Calculated properties

Calculations on a surface Si atom (bonded to 3 Si, and to C of the adsorbate; 0.2 Å above the adsorbate-free surface's top heavy atom) beside intact adsorbed aniline on bare Si(111), with adatoms and rest atoms (2×2) (at a coverage of 0.65/nm²) with r²SCAN on r²SCAN+rVV10 geometries (remark: the real surface's full reconstruction is left out) yield an initial-state Bader charge of Si (no core hole) of 0.62 e and a Bader charge of Si with the core hole (hole charge included) of -0.46 e.
Calculations on a surface Si atom (bonded to 4 Ni and Si, and to Sn of the adsorbate; 0.1 Å above the adsorbate-free surface's top heavy atom) beside intact adsorbed Sn(NMe2)4 on NiSi(010) (clean surface, Pnma indexing, b = shortest axis) (at a coverage of 0.44/nm²) with r²SCAN on r²SCAN+rVV10 geometries (remark: the thin slab distorts; the surface is metastable, as it has a lower form; at best metastable, as a reacted form is lower) yield an initial-state Bader charge of Si (no core hole) of 0.16 e and a Bader charge of Si with the core hole (hole charge included) of -0.57 e.
With DFT (r2SCAN), we obtain for the complex formed by a Hf substitutional on Si and an O interstitial (Hf_Si–Oᵢ) in β-silicon nitride (defect charge of -2) a Bader charge on a single Si atom at 6.2 Å from the defect centre of 3.07 e.
Calculations on the complex formed by a Sn substitutional on Si and a Na interstitial (Sn_Si–Naᵢ) in low quartz (silicon dioxide) (defect charge of +1) with DFT (r2SCAN) yield a mean Bader charge on 2 Si atoms at 4.0 Å from the defect centre of 3.25 e.